With PBEsol on HSE06 geometries, we obtain for a Sn dopant on an As site in ZB GaAs (charge 0, spin 1/2, about C1 symmetry, nucleus: As with 4 Ga at 2.44 to 2.46 Å, 4.06 Å from the atom with the most spin) (remark: probably depends on the cell's size; sensitive to the k-mesh) a quadrupole coupling eQVzz/h of ⁷⁵As of 11.4 MHz and a net spin on the atom (in its Voronoi cell) of 0.037 electrons.